First-principles data

- monoclinic NbMoAs$_2$ in Pc, 2/2 SL: HSE12 calculated band gap 0.0 eV
- MAX-phase V$_2$GaC: PBEsol+SOC calculated band gap 0.0 eV
- orthorhombic Ta$_5$Mn in Cmmm: r2SCAN calculated band gap 0.0 eV
- monoclinic Zn$_2$SnGeAs$_4$ in Pc, 2/2 SL: SCAN+rVV10 (remark: doubtful: the gap is so narrow that the bands may be crossed or inverted) calculated band gap 0.1 eV